Simulation summary

With harmonic transition-state theory on RPBE//rev-vdW-DF2, we obtain for the reaction MoI$_{4}$* → MoI$_{3}$* + I* on Si-terminated tetragonal MoSi$_{2}$(112) precovered with 4.0 N(CH$_{3}$)$_{2}$ per nm² (supercell area of 1.24 nm²) (remark: the saddle has no imaginary mode on a rigid slab; the layer rearranges into a higher form than its reference, and a lower one may exist; may be too fast, as any rise to the separated fragments isn't counted) a log10 of the reactive sticking probability at 300 °C, assuming no blocking by the layer of -25.6. Calculations on the reaction SiCl2CH3* → CH3* + SiCl2* on Sc/Si-terminated ScSi(010) (axes c < a < b) with r2SCAN+rVV10//rev-vdW-DF2 (remark: the same calculation in rev-vdW-DF2 missed its lab check; only an estimate, as no saddle converged) yield an energy barrier for the surface reaction from the adsorbed initial state of 0.73 eV. Calculations on He migration by the interstitial mechanism in TaN (P-62m) (in the slowest direction, within the (001) plane) with r2SCAN + harmonic transition-state theory (remark: not checked against measurements; most of the impurity would be trapped at vacancies, so a measured diffusivity would be lower) yield a log10 of the diffusion coefficient in m²/s at 100 °C of -43.2, a log10 of the diffusion coefficient in m²/s at 400 °C of -26.7, a log10 of the diffusion coefficient in m²/s at 800 °C of -19.1, an effective activation energy of diffusivity, −k$_{B}$ d(ln D)/d(1/T), at 400 °C of 2.72 eV and a log₁₀[D₀/(m² s⁻¹)] at 400 °C of -6.3. Calculations on an O atom (neighbours Ga at 1.88 Å (which has 4 O), Ga at 2.00 Å (5 O), In at 2.18 Å (5 O), In at 2.28 Å (5 O); 2.24 Å from the defect) at an O vacancy (charge 0; the missing O was bonded to 3 In; nearest metals In at 1.7 Å, In at 2.1 Å, In at 2.4 Å, Ga at 2.9 Å and Ga at 3.5 Å) in amorphous InGaZnO$_{4}$ quenched at 3 K/ps with r2SCAN with a full core hole (remark: such values missed their lab check; a learned potential made the glass) yield an oxygen K-edge absorption threshold shift ΔE relative to the same atom in the absence of the defect of -0.63 eV and a centre-of-gravity shift of the O K-edge absorption spectrum with respect to the same atom in the defect-free cell of -0.37 eV. Calculations on the adsorbed product of the step Co(C5H5)(CO)* → Co(C5H5)* + CO* (earlier: CoCp(CO)2 dissociates at its bond to CO) on adsorbate-free W (110) facet (at a coverage of 0.88/nm²) with r2SCAN on r2SCAN+rVV10 geometries (remark: the product may have lower forms) yield a work function after adsorption of 4.59 eV. With ωB97M-V//ωB97X-D3(BJ), we obtain for the gas-phase dissociative ionization e⁻ + MgH(NEt2) → MgH⁺ + NEt2 + 2 e⁻ (remark: not checked against measurements) a thermodynamic threshold energy at 0 K of 9.94 eV. With rev-vdW-DF2, we obtain for the decomposition of SiH$_{3}$CH$_{3}$* to SiH$_{2}$CH$_{3}$* + H* over Co/Si-terminated CoSi(100) in the presence of coadsorbed CH$_{2}$CHCH$_{2}$ (3.4 nm⁻²) (supercell area of 1.17 nm²) (remark: this method missed its lab check on clean surfaces' barriers; the barrier may be too high, as the path starts above the reactants' lowest state; the layer rearranges into a higher form than its reference, and a lower one may exist) a transition-state energy relative to the gas-phase reactant of -0.35 eV and a change in transition-state energy from the clean surface, with both energies relative to the gas of 0.67 eV. With HSE06 hybrid DFT, we obtain for Ca on Ga's site in GaAl3P4 (P-43m) (an ordered alloy, with the pure elements as reservoirs) (remark: not converged with the cell's size; not checked against measurements) a formation energy E$_{f}$ of the defect with charge 0 for a Fermi level at the top of the valence band of 1.49 eV.